First-principles data

- a-Ta2O5, reaction Ta-O + H2 → Ta-H + H-O of one molecule with one Ta-O bond, after reaction at a single typical 2.05 Å bond, target Ta originally 6-fold coordinated by O, leaving O 3-fold by Ta at 108° and 124° to the bond: r²SCAN+rVV10 (remark: a learned potential made the glass; reducing the cations instead may be far more favourable; the attacked bond doesn't fully break) QTAIM charge of the attacked Ta center 2.83 e, AIM charge on the departing oxygen atom -1.30 e, AIM charge on the attacking hydrogen atom from the reactant molecule -0.43 e, QTAIM charge of the transferred H atom 0.64 e
- a-Ta3N5, reaction Ta-N + HF → Ta-F + H-N of one molecule with one Ta-N bond, after reaction at a single typical 2.07 Å bond, target Ta originally 5-fold coordinated by N, leaving N 3-fold by Ta at 103° and 121° to the bond: r²SCAN+rVV10 (remark: a learned potential made the glass; other bonds change too; the molecule splits at another bond first; the attacked bond doesn't fully break) QTAIM charge of the attacked Ta center 2.54 e, AIM charge on the departing nitrogen atom -1.56 e, QTAIM charge of the molecule's F atom -0.80 e, QTAIM charge of the transferred H atom 0.48 e